formula & case & method & remark & result \\
\hline
In-Zn-O in the amorphous phase (In:Zn at. ratio 1:3) & Zn atom (bonded to 4 O; 2.41 Å from the defect) at interstitial H (charge -1; as H on metal; nearest metals Zn at 1.6 Å, In at 1.9 Å, Zn at 2.4 Å, Zn at 3.1 Å and Zn at 3.4 Å) & HSE06 on r2SCAN geometries & such values missed their lab check; a learned potential made the glass; usually not the lowest form at this charge; the sign means little, as η is near 1 & quadrupole coupling C_Q of ⁶⁷Zn 30.5 MHz \\
Ga-Zn-O in the amorphous phase (Ga:Zn at. ratio 1:5) & Zn atom (bonded to 4 O at 1.90 to 2.07 Å) (the higher in coupling of 2 such), defect-free quenched configuration #3 & r2SCAN with semicore states & such values missed their lab check; a learned potential made the glass & quadrupole coupling C_Q of ⁶⁷Zn 28.3 MHz \\
amorphous Ga-Zn oxide (Ga:Zn = 2:1) & Zn atom (bonded to 5 O; to 4 O without the defect; 3.35 Å from the defect) at an O vacancy (charge +2; the missing O was bonded to 3 Ga; nearest metals Ga at 1.7 Å, Ga at 1.9 Å, Ga at 2.5 Å, Ga at 3.3 Å and Zn at 3.3 Å) & HSE06 on r2SCAN geometries & such values missed their lab check; a learned potential made the glass; includes a lasting rearrangement of the glass & quadrupole coupling C_Q of ⁶⁷Zn -15.1 MHz \\
amorphous In-Zn oxide (In:Zn = 1:1) & Zn atom (neighbours O at 1.98, 1.99 and 2.01 Å; H at 1.61 Å; nearest metal Zn at 2.92 Å; 1.61 Å from the defect) at interstitial H (charge -1; as H on metal; nearest metals Zn at 1.6 Å, In at 2.0 Å, In at 2.7 Å, Zn at 2.7 Å and Zn at 2.8 Å) & LAK on r2SCAN geometries & such values missed their lab check; a learned potential made the glass; usually not the lowest form at this charge; includes a lasting rearrangement of the glass & quadrupole coupling C_Q of ⁶⁷Zn -13.5 MHz; field-gradient asymmetry η 0.71 \\
Ga-Zn-O in the amorphous phase (Ga:Zn at. ratio 1:1) & Zn atom (bonded to 4 O; to 5 O without the defect; 2.28 Å from the defect) at an O vacancy (charge +2; the missing O was bonded to 2 Ga and 2 Zn; nearest metals Ga at 1.9 Å, Zn at 2.2 Å, Zn at 2.3 Å, Ga at 3.3 Å and Zn at 3.6 Å) & r2SCAN & such values missed their lab check; a learned potential made the glass; includes a lasting rearrangement of the glass & quadrupole coupling C_Q of ⁶⁷Zn 18.3 MHz; field-gradient asymmetry η 0.70 \\
amorphous In-Zn oxide (In:Zn = 1:2) & Zn atom (bonded to 5 O at 2.00 to 2.22 Å), defect-free, quenched sample 7 & LAK on r2SCAN geometries & such values missed their lab check; a learned potential made the glass & quadrupole coupling C_Q of ⁶⁷Zn 10.7 MHz \\
In-Zn-O in the amorphous phase (In:Zn at. ratio 1:5) & Zn atom (bonded to 4 O at 1.99 to 2.09 Å) (the lower in coupling of 2 such), defect-free quenched configuration #6 & LAK on r2SCAN geometries & such values missed their lab check; a learned potential made the glass & quadrupole coupling C_Q of ⁶⁷Zn -20.0 MHz \\
a-InGaZnO (In:Ga:Zn = 1:3:6) & Zn atom (bonded to 3 O; 3.82 Å from the defect) at an O vacancy (charge +2; the missing O was bonded to 1 In, 1 Ga and 2 Zn; nearest metals Ga at 2.2 Å, Zn at 2.2 Å, Zn at 2.3 Å, In at 2.5 Å and Zn at 2.9 Å) & LAK on r2SCAN geometries & such values missed their lab check; a learned potential made the glass & quadrupole coupling C_Q of ⁶⁷Zn 60.0 MHz \\
a-InGaZnO (In:Ga:Zn = 2:1:3) & Zn atom (bonded to 4 O; to 5 O without the defect; 3.91 Å from the defect) at an O vacancy holding two H (charge 0; as two H on metals; the missing O was bonded to 1 Ga and 3 Zn; nearest metals Zn at 1.9 Å, Zn at 2.0 Å, Zn at 2.5 Å, Ga at 3.2 Å and Zn at 3.3 Å) & HSE06 on r2SCAN geometries & such values missed their lab check; a learned potential made the glass & quadrupole coupling C_Q of ⁶⁷Zn 24.7 MHz \\
Ga-Zn-O in the amorphous phase (Ga:Zn at. ratio 1:2) & Zn atom (bonded to 4 O; to 3 O without the defect; 2.57 Å from the defect) at interstitial H (charge -1; as a hydroxyl; nearest metals Zn at 2.4 Å, Zn at 2.6 Å, Zn at 2.6 Å, Zn at 2.6 Å and Zn at 2.7 Å) & HSE06 on r2SCAN geometries & such values missed their lab check; a learned potential made the glass; metals trap two of the electrons, and in HSE06 such forms are almost never as stable as charge +1; includes a lasting rearrangement of the glass & quadrupole coupling C_Q of ⁶⁷Zn -30.6 MHz \\
amorphous In-Ga-Zn oxide (In:Ga:Zn = 3:1:2) & Zn atom (bonded to 4 O; 2.73 Å from the defect) at an O vacancy with one H 2.8 Å away (charge -1; as H on metal; the missing O was bonded to 1 In, 1 Ga and 2 Zn; the metals nearest to the vacant site are Ga at 1.5 Å, In at 1.8 Å, Zn at 2.7 Å, Zn at 2.9 Å and Zn at 3.0 Å) & r2SCAN & such values missed their lab check; a learned potential made the glass; it may ionize in a larger cell; metals trap two of the electrons, and in HSE06 such forms are almost never as stable as charge +1 & quadrupole coupling C_Q of ⁶⁷Zn 45.9 MHz; field-gradient asymmetry η 0.14 \\